DFT results

Within hybrid DFT (HSE06), rhombohedral CsGeH3 (space group #160) is found to have an E_f of -0.15 eV atom⁻¹.

orthorhombic Li2BaSrP2 (space group #44) was studied in PET-OMAD-S (machine-learned potential), where its E_f equals -0.96 eV atom⁻¹.